Q: What does DFT (PBE) give for Sr$_2$GeO$_4$ (strontium orthogermanate) (space group Fddd)?
A: The magnetic moment per atom is 0.00 μB/atom.

Q: What does r2SCAN meta-GGA give for Hf$_3$Ir$_5$B$_2$ (space group P4/mbm)?
A: The magnetic moment per atom is 0.00 μB/atom.

Task: estimate the DFT (PBE) result for CdP$_2$ (cadmium diphosphide) (space group I4$_1$22).
Answer: magnetic moment per atom 0.00 μB/atom

Q: What does r2SCAN+rVV10 give for SrHg$_2$F$_6$ (space group P$\bar{6}$2m)?
A: The magnetic moment per atom is 0.00 μB/atom.

Task: estimate the r2SCAN meta-GGA result for BaBO$_2$Cl (space group P2$_1$).
Answer: magnetic moment per atom 0.00 μB/atom

Task: estimate the r2SCAN meta-GGA result for ordered Ba$_{0.5}$Sr$_{0.5}$RuO$_3$ (space group I4/mmm).
Answer: magnetic moment per atom 0.42 μB/atom

Task: estimate the r2SCAN meta-GGA result for Ti$_3$N$_4$ (trititanium tetranitride) (space group C2/m).
Answer: magnetic moment per atom 0.00 μB/atom

Task: estimate the r2SCAN+rVV10 result for K2Eu2OTe2 (space group I4/mmm) (remark: the magnetic order is undecided).
Answer: magnetic moment per atom 2.00 μB/atom

Q: What does r2SCAN+rVV10 give for CsThBr$_3$ClF (space group Pnma)?
A: The magnetic moment per atom is 0.00 μB/atom.

Task: estimate the r2SCANh result for Sr$_2$NH (strontium nitride hydride) (space group R$\bar{3}$m).
Answer: magnetic moment per atom 0.00 μB/atom

Q: What does r2SCAN+U give for FeO(OH) (space group P21/c)?
A: The magnetic moment per atom is 0.00 μB/atom.

Q: What does r2SCAN meta-GGA give for CaBi3 (space group Pmma)?
A: The magnetic moment per atom is 0.00 μB/atom.